Simulation summary

| Compound | Symmetry | Theory | Remark | top zone-centre optical mode [cm^-1] |
|---|---|---|---|---|
| Li4AgI5 | R3m | DFT-r2SCAN | without LO-TO splitting | 318 |
| AuCu | R-3m | PET-OMAD-S (machine-learned potential) | without LO-TO splitting | 218 |